DFT results

La5Pd2Au (space group I4/mcm), neutral Au-on-La antisite (14-fold site), 32-atom cell, from the pure elements by DFT-LDA (remark: doubtful: it includes the strain energy of another functional's geometry) -> formation energy E_f -0.66 eV
monoclinic ScCu9In2 (space group C2/m, No. 12), neutral missing Cu atom (v_Cu) (site 3 of 3), supercell size: 36 atoms, reference: pure elements by PET-MAD-S 1.6 (machine-learned potential) -> formation energy E_f 0.98 eV
orthorhombic RuIrO4 (space group Cmmm, No. 65), neutral missing O atom (v_O) (next to 2 Ir and 1 Ru), supercell size: 24 atoms, reference: pure elements by optB86b-vdW (remark: doubtful: it includes the strain energy of another functional's geometry) -> formation energy E_f 3.73 eV
Hg2Zn4S5Se (space group P3m1), neutral S-on-Hg antisite (site 1 of 2), 36-atom cell, from the pure elements by r2SCAN meta-GGA -> formation energy E_f 1.94 eV
tetragonal La2PtZn3Ga4 (space group P-4m2, No. 115), neutral missing Zn atom (v_Zn) (5-fold site), supercell size: 40 atoms, reference: pure elements by PET-OMat-S (machine-learned potential) -> formation energy E_f 1.00 eV
CaAg2ZnF8 (space group C2/m), neutral Cu interstitial, 24-atom cell, from the pure elements by HSE06 hybrid DFT (remark: doubtful: it includes the strain energy of another functional's geometry) -> formation energy E_f -4.12 eV
half-Heusler MgCuSb, neutral missing Mg atom (v_Mg), supercell size: 24 atoms, reference: pure elements by DFT (PBEsol) -> formation energy E_f 1.03 eV
trigonal ordered Hf0.5Zr0.5As0.5P0.5 (space group P-3m1, No. 164), neutral missing Zr atom (v_Zr), supercell size: 32 atoms, reference: pure elements by PET-OMAD-S (machine-learned potential) -> formation energy E_f 3.76 eV